Computed values

Li3Mg6TiTaO12 (F222) by r2SCAN => net magnetic moment μ 0.00 μB per atom
Cu3Au3Ga2Al (P-62m) by r2SCAN => computed electronic band gap 0.00 eV
Hf3Ti2C (P6_3/mmc) by PBEsol => calculated density 10.38 g/cm³, energy above the lowest-energy combination of other phases 79 meV per atom, total DOS at the Fermi energy 1.20 per eV per atom
Na2HgGeS4 (I-4) by r2SCAN => bulk modulus K 33 GPa
YGa2 (P6/mmm), Tl at infinite dilution by r2SCAN => enthalpy of solution of Tl substituting for Y 1.49 eV, Y-site substitutional solution enthalpy of Tl at solute saturation 1.49 eV, relaxation volume of Tl on the Y site 9.7 Å3, Tl–vacancy binding energy for Tl on the Y site 0.21 eV
Mg2SiTe4 (I-4) by r2SCAN+rVV10 => shear modulus of elasticity 15 GPa, Young's modulus E 40 GPa
Rb31Ga(BF4)2Br24Cl6 (Cmm2) by HSE06 => computed electronic band gap 4.80 eV
Cd6Zn(SH)S6Cl (Pmn2_1) by r2SCAN => net magnetic moment μ 0.00 μB per atom
HfGe (Fm-3m) by r2SCAN => calculated density 10.50 g/cm³, energy above the lowest-energy combination of other phases 6 meV per atom, cohesive energy 5.81 eV atom⁻¹, total DOS at the Fermi energy 0.21 per eV per atom
Ba2Cd2As2S (R-3m), neutral Va_S defect, S-rich by r2SCAN+rVV10 => formation energy 4.93 eV
Pt5Te4 (I4/m) by r2SCAN => E_f -0.23 eV atom⁻¹
BaSnSb2 (I4/mcm), (100)-oriented surface by r2SCAN+rVV10 => γ_surf 0.59 J/m²
In15B2As15S62F2 (P1) by r2SCAN+rVV10 => net magnetic moment μ 0.00 μB per atom
KSc2V4Si8O24 (C2/m) by r2SCAN => volume 12.2 Å³ per atom
Zr5TaN6 (C2/m), (131) surface by r2SCAN => γ_surf 1.50 J/m²
ZrMo2C3 (P6_3/mmc) by LDA => E_f -0.44 eV atom⁻¹
CaGaGeN3 (Cc) by r2SCAN => bulk modulus K 159 GPa
GaVO4 (I-4) by r2SCAN => calculated density 2.64 g/cm³, energy above the lowest-energy combination of other phases 40 meV per atom, cohesive energy 5.41 eV atom⁻¹
Pb2YSbO6 (C2/c) by G0W0@r2SCAN (with r2SCAN's spin-orbit coupling added) => computed lowest direct energy gap at the G0W0 level including spin–orbit interaction 4.12 eV, computed energy of the minimum direct gap above E_g in G₀W₀ with SO coupling 0.01 eV
KBa5(BO3)3Te (I4/mcm), interstitial H by r2SCAN, against HSE06's band edges => donor transition level below the conduction band minimum 1.86 eV, E_A − E_V 0.36 eV, distance of the deepest charge transition level from the closer band edge 0.36 eV, formation energy of H_i⁺ at the VBM 1.34 eV
Mn9Ag2Al5 (P4mm) by r2SCAN => shear modulus of elasticity 64 GPa, Young's modulus E 154 GPa
Cs2Sc15In15Te32 (R-3m) by r2SCAN+rVV10 => bulk modulus K 37 GPa
NiGeSe (Pca2_1), (100)-oriented surface, non-spin-polarized by r2SCAN => electron work function 4.87 eV
K5As4 (I4/m) by a learned potential, on a structure that the potential relaxed and DFT didn't => V_MLIP (MLIP-relaxed geometry, not DFT-relaxed) 36.55 Å³ per atom, formation energy from a machine-learning potential on its own relaxed structure without DFT relaxation -0.316 eV atom⁻¹, energy relative to competing phases from a machine-learning potential, on a geometry optimized with the potential but not with DFT 189 meV per atom [expt.: K5As4 (C2/m): formation enthalpy = -452.7 kJ/mol (298 K)]